Computed values

molecularly adsorbed cyclohexa-1,3-diene on iridium (111), chd: 1,3-cyclohexadiene / rev-vdW-DF2 / nearest surface Ir distance from adsorbate C 2.15 angstrom / r_max(C–C), adsorbate-internal bonds 1.52 angstrom